First-principles data

silicon dangling bond with two O back-bonds and one Si back-bond near the SiO2/Si(111) interface, 1.4 Å into the amorphous SiO2 from interface 1, total charge 0, reaction: Si• + NH3 → Si-NH2 + H | RPBE (remark: one path at one site in one model; the released atom ends up bonded, not free; an end point may not be fully relaxed; more than one step, with one saddle converged; not checked against measurements) | forward barrier 0.02 eV
C₃≡Si• centre near the nitrided SiO2/4H-SiC interfaces on the polar faces, 0.7 Å into the 4H-SiC from interface 1, the Si face, (0001), of 4H-SiC against nitrided SiO2, total charge 0, reaction: Si• + H2O → Si-OH + H | LC-ωPBE (remark: one path at one site in one model; the bonds that change differ from those named; not checked against measurements) | forward barrier 1.06 eV | reverse barrier 1.22 eV | reaction energy (final less initial state) -0.16 eV